Calculations on TaFePb$_2$O$_6$ in #25 (+2% biaxial strain in the (010) plane, other dimensions held) with PBE (remark: not the ground state) yield a theoretical band gap of 0.00 eV.